Computed values

crystal; symmetry; system; functional; result
Ni₂SnZr₂; P4₂/mnm; (100) facet, 7.0 Å film; vdW-DF; D(E) averaged from about 0.2 eV below to about 0.2 eV above E_F 0.914 states/eV per atom
NiS₂; Pnnm; (100) facet, 4.5 Å film; PBEsol; D(E) averaged from about 0.2 eV below to about 0.2 eV above E_F 0.737 states/eV per atom
Ge₂O₆V; C2/c; (001) facet, 10.4 Å film; PBEsol; "D(E) averaged from about 0.2 eV below to about 0.2 eV above E_F 0.237 states/eV per atom; electron spin polarization in an energy window around E_F 99.99 %; largest atomic spin magnetic moment 1.197 Bohr magnetons"
PtV₄; R3̄m; (101̄1) facet, 3.5 Å film; r²SCAN; D(E) averaged from about 0.2 eV below to about 0.2 eV above E_F 1.124 states/eV per atom